First-principles data

## yttrium iron boride (YFeB) (No. 129)
HSE06 results
DOS near E_F (about ±0.2 eV): 0.471 states/eV per atom
spin polarisation in the vicinity of the Fermi level: -8.45 %
largest local magnetic moment (spin contribution): 1.906 μ_B

## zirconium indium carbide (Zr₃InC) (No. 12)
LDA results
DOS near E_F (about ±0.2 eV): 0.476 states/eV per atom

## calcium platinum germanide (CaPtGe) (No. 189), (10-10) facet, 18.2 Å film
r²SCAN results
DOS near E_F (about ±0.2 eV): 0.387 states/eV per atom

## Sn2Te3 (R-3m), sheet, 2 layers
HSE06 results
remark: doubtful
DOS near E_F (about ±0.2 eV): 0.440 states/eV per atom

## Zn6InGa8 (R-3), (0001) surface, 9.4 Å film
HSE06 results
DOS near E_F (about ±0.2 eV): 0.334 states/eV per atom

## Y-Ru-Ga compound Y₅Ru₄Ga (No. 123)
LDA results
remark: doubtful
DOS near E_F (about ±0.2 eV): 0.749 states/eV per atom

## Mg-Zr-Pd-Ag compound MgZrPdAg (No. 216), (110) facet, 13.9 Å film
TM results
DOS near E_F (about ±0.2 eV): 0.667 states/eV per atom

## Ti-Ru compound Ti₅Ru (No. 194), (10-10) facet, 9.4 Å film
HSE06 results
DOS near E_F (about ±0.2 eV): 0.838 states/eV per atom

## Sc4C2F (R-3m), (11-20) surface, 4.9 Å film
PBEsol results
DOS near E_F (about ±0.2 eV): 0.829 states/eV per atom

## MoReS₃Te (No. 31), 2D sheet, 1 layer
r²SCAN+D3(BJ) results
remark: doubtful: the differences between the cells may be largely numerical noise or rounding
DOS near E_F (about ±0.2 eV): 0.624 states/eV per atom

## calcium nickel antimonide (CaNi₄Sb₂) (No. 136), (100) facet, 11.3 Å film
r²SCAN-L results
DOS near E_F (about ±0.2 eV): 0.853 states/eV per atom

## Ti-Ta-Ru compound Ti₄TaRu (No. 12), (010) facet, 4.5 Å film
HSE06 results
DOS near E_F (about ±0.2 eV): 0.999 states/eV per atom

## BaMoSbO₆ (No. 149)
r²SCAN+D3(BJ)-ATM results
DOS near E_F (about ±0.2 eV): 0.290 states/eV per atom

## La-Au-In compound LaAu₂In (No. 194), (10-10) facet, 12.5 Å film
AM05 results
DOS near E_F (about ±0.2 eV): 0.636 states/eV per atom

## (110)-oriented Sc₄PS₄ surface (No. 87), 17.3 Å film
HSEsol results
DOS near E_F (about ±0.2 eV): 0.251 states/eV per atom

## Ca-Sc-Ti-Pt compound CaScTiPt₂ (No. 119), (100) facet, 13.1 Å film
HISS results
DOS near E_F (about ±0.2 eV): 0.555 states/eV per atom